Computed values

GeSSe3Sn in Pm, #6, isolated sheet, 2-layer-thick film by SCAN -> calculated direct gap Eg,dir 0.557 eV
AlAs3GaIn in P3m1, #156 by DFT (PBEsol) -> formation energy -0.29 eV per atom